Calculated properties

Compound  Symmetry  System  Theory  Remark  Result
Pbca-type antipolar HfO2 with a cation-site La fraction of 12.5% and a compensating O-site vacancy fraction of 3.12%, dopants filled successively into adjacent cation planes normal to the polar-phase b axis  -  Hf28La4O62 supercell, zero stress  r2SCAN  not checked against measurements  theoretical energy band gap (counting any defect levels) 3.82 eV
polar orthorhombic HfO2  Pca2_1  Ta dopant on a Hf site, charge 0, spin 1/2, about C1 symmetry, nucleus: O with 2 Hf at 2.04 to 2.15 Å and 1 Ta at 2.10 Å, 2.1 Å from the atom with the most spin  r2SCAN on HSE06 geometries  the electron may be partly the host's own; in a test radical the isotropic part was over 25% off the all-electron value  isotropic part of the ¹⁷O hyperfine tensor 0.43 MHz; electron–nuclear dipolar coupling constant T for ¹⁷O (A∥ = A_iso + 2T) -1.87 MHz
ordered Hf0.5Zr0.5O2  Pc  Sc–C complex (Sc_Hf–C_O), ordered alloy, ground-state structure in each charge state  HSE06  not checked against measurements  E_f(strained) − E_f(unstrained) for q = -1 at EF = E_VBM, hydrostatic ΔV/V0 = -1.5% 135 meV; E_f(strained) − E_f(unstrained) for q = -1 at EF = E_VBM, hydrostatic ΔV/V0 = +1.5% -139 meV; ΔE_form (-2% biaxial strain, (001) plane, q = -1, EF at VBM) 78 meV; ΔE_form (+2% biaxial strain, (001) plane, q = -1, EF at VBM) -173 meV; formation energy relative to the unstrained crystal at -1% strain under [100] uniaxial stress, charge -1, Fermi energy at the valence band edge -89 meV; formation energy relative to the unstrained crystal at +1% strain under [100] uniaxial stress, charge -1, Fermi energy at the valence band edge 73 meV
the aqueous oxidation of the Ge-Ge bond of Ge(OH)2F-GeH3 (a cluster model of germanium) by HO2⁻  -  3 further explicit waters, etchant at 1 mol/L, multistep oxidation  ωB97M-V/SMD//B3LYP-D4  this method missed its lab check  Gibbs free energy of the reactant complex relative to the separated reactants at 25 °C 4.7 kJ mol⁻¹; ΔG_TS1 relative to the sum of the isolated reactants (Ge–O bond making, T = 25 °C) 10.6 kJ mol⁻¹; ΔG of the adduct intermediate with respect to the separate reactants at 25 °C -22.2 kJ mol⁻¹; G_rel of the product complex (25 °C, reference: infinitely separated reactants) -399.4 kJ mol⁻¹